Sc3CrO6 in R-3, No. 148 by r²SCAN+U => nearest-neighbour Cr–O distance 1.97 Å, nearest-neighbour Sc–O distance 2.05 Å
Ca3Co(CN)3 in P63/m, No. 176 by DFT-r2SCAN => nearest-neighbour C–N distance 1.23 Å, nearest-neighbour Co–C distance 1.73 Å, nearest-neighbour Ca–N distance 2.37 Å
O3-NaRhO2 by DFT-r2SCAN => nearest-neighbour Rh–O distance 2.07 Å, nearest-neighbour Na–O distance 2.36 Å
Zn7P10 in Fdd2, No. 43 by DFT-r2SCAN => shortest P–P bond length 2.15 Å, nearest-neighbour Zn–P distance 2.35 Å
Sr6YGa(BO3)6 in R-3 by DFT-r2SCAN => nearest-neighbour B–O distance 1.36 Å, nearest-neighbour Ga–O distance 1.99 Å, nearest-neighbour Y–O distance 2.27 Å, nearest-neighbour Sr–O distance 2.53 Å
BaY2O4 in Cmcm by DFT-r2SCAN => nearest-neighbour Y–O distance 2.21 Å, nearest-neighbour Ba–O distance 2.60 Å
red mercury diiodide by r²SCAN+rVV10 => nearest-neighbour Hg–I distance 2.82 Å
Sr2ZnP2 in Cmc21, No. 36 by r²SCAN+rVV10 => nearest-neighbour Zn–P distance 2.46 Å, nearest-neighbour Sr–P distance 2.94 Å
RbP4N7 in Pnma, No. 62 by DFT-r2SCAN => nearest-neighbour P–N distance 1.57 Å, nearest-neighbour Rb–N distance 2.95 Å
defect chalcopyrite HgIn2Te4 by r²SCAN+rVV10 => nearest-neighbour In–Te distance 2.80 Å, nearest-neighbour Hg–Te distance 2.84 Å
silicon ditelluride (SiTe2) in P21/c, No. 14 by r²SCAN+rVV10 => nearest-neighbour Si–Te distance 2.51 Å
ThGeTe in I4/mmm, No. 139 by r²SCAN+rVV10 => shortest Ge–Ge bond length 2.98 Å, nearest-neighbour Th–Ge distance 3.08 Å, nearest-neighbour Th–Te distance 3.22 Å